With SOGGA, we obtain for monoclinic Pb2SnZnTe4 (C2/m) (remark: doubtful: it includes the strain energy of another functional's geometry) a ΔE_f of -0.3 eV per atom.
Calculations on MoSn2S5Se (P3m1) with HSE06 (remark: doubtful: it includes the strain energy of another functional's geometry) yield a ΔE_f of -0.4 eV per atom.
Calculations on monoclinic Y4Co2Sn5 (C2/m) with r2SCAN yield a ΔE_f of -0.6 eV per atom.
With PET-OMat-S (machine-learned potential), we obtain for rhombohedral Ga5N3As2 (R3m) a ΔE_f of -0.1 eV per atom.
With MACE-MPA-0+D3(BJ) (machine-learned potential), we obtain for Ga3AlN3P (Ima2) a ΔE_f of -0.5 eV per atom.
With r2SCAN, we obtain for monoclinic AlTaNb2W4 (C2/m) a ΔE_f of -0.1 eV per atom.
Calculations on orthorhombic NbWTi2O8 (C222) with PBEsol yield a ΔE_f of -2.7 eV per atom.
Calculations on tetragonal WMoPt2 (P4/mmm) with r2SCAN yield a ΔE_f of -0.2 eV per atom.
With PET-MAD-S 1.6 (machine-learned potential), we obtain for vacancy-ordered double perovskite cesium hexaiodotellurate(IV) a ΔE_f of -1.1 eV per atom.
Calculations on monoclinic HfZrNb4Mo2C6 (Pm) with HSE06 yield a ΔE_f of -0.5 eV per atom.
With RPA@r2SCAN, we obtain for tetragonal Ba3CaS4 (P4/mmm) a ΔE_f of -2.4 eV per atom.
With BLYP, we obtain for NbPt (P2/m) (remark: doubtful: it includes the strain energy of another functional's geometry) a ΔE_f of -0.6 eV per atom.
With r2SCAN+rVV10, we obtain for trigonal Co2Cu7 (P-31m) a ΔE_f of 0.1 eV per atom.
With RPA@r2SCAN, we obtain for tetragonal CoGe2 (cobalt digermanide) (I4/mcm) a ΔE_f of 0.0 eV per atom.
With LDA, we obtain for rhombohedral WRuCoAl9 (R3) (remark: doubtful: it includes the strain energy of another functional's geometry) a ΔE_f of -0.3 eV per atom.
Calculations on monoclinic Cs6H4ClF (C2/m) with PET-MAD-S 1.6 (machine-learned potential) yield a ΔE_f of -1.0 eV per atom.
With r2SCAN, we obtain for monoclinic LiBi2NbO6 (P21/c) a ΔE_f of -2.0 eV per atom.
With rVV10, we obtain for triclinic C12H10Br2ZnN2O4 (P-1) a ΔE_f of -0.5 eV per atom.
With r2SCAN, we obtain for monoclinic NiGa2P3 (Cm) a ΔE_f of -0.3 eV per atom.
Calculations on Ba3GeS4 (P4/mmm) with BEEF-vdW yield a ΔE_f of -1.7 eV per atom.
Calculations on rhombohedral Hf3Cu2AgS8 (R-3m) with PBEsol yield a ΔE_f of -1.1 eV per atom.
With SevenNet-l3i5 (machine-learned potential), we obtain for hexagonal Os2BC (P-6m2) a ΔE_f of 0.3 eV per atom.
Calculations on MgCd3SeTe3 (Cm) with PBEsol yield a ΔE_f of -0.5 eV per atom.
Calculations on monoclinic C14H24Sn2 (C2/m) with rVV10 yield a ΔE_f of -0.1 eV per atom.